First-principles data

crystal  symmetry  measured  theory  ρ [g/cm³]  ΔE vs. competing phases [meV per atom]
monoclinic vanadium oxide V$_{6}$O$_{13}$  #12  density 3.92 g/cm³  HSE06 hybrid DFT  3.95  27